Simulation summary

otherwise clean AlAs(110) surface, reaction H* + H* → H2(g) (recombinative desorption) at two top atoms that face each other across a trough (Al-H and As-H), 1.36 nm² surface cell
functional: r2SCAN+rVV10
remark: its k-points omit Γ, so the gap may be too wide
lowest unoccupied energy level of the product slab with respect to vacuum, without any gaseous by-product: -3.96 eV